Calculated properties

| compound | symmetry | theory | calculated band gap [eV] |
|---|---|---|---|
| Cu2CdSiSe4 | Pmn21 | r2SCAN+rVV10 | 0.82 |
| CaHg2Se3 | Imm2 | HSE06 | 1.24 |